{"formula": "Zr2PO", "sg": "#166", "case": "under 7.5 GPa pressure", "xc": "LAK", "remark": "doubtful: the average over energy may be far from the value at the Fermi level itself, and can even change the other way", "mean density of states in a window of roughly ±0.2 eV centred on E_F [states/eV per atom]": 0.500}
{"formula": "PdAuAg6", "sg": "P4/mmm", "case": "-2% uniaxial strain along [001]", "xc": "rVV10", "mean density of states in a window of roughly ±0.2 eV centred on E_F [states/eV per atom]": 0.234}
{"formula": "InCuOTe", "sg": "#25", "xc": "WC", "mean density of states in a window of roughly ±0.2 eV centred on E_F [states/eV per atom]": 0.309, "average electron speed at the Fermi level [10⁵ m/s]": 4.324}
{"formula": "Sn2P", "sg": "#141", "case": "(001)-plane biaxial strain: +1.5%", "xc": "RPBE", "mean density of states in a window of roughly ±0.2 eV centred on E_F [states/eV per atom]": 0.384}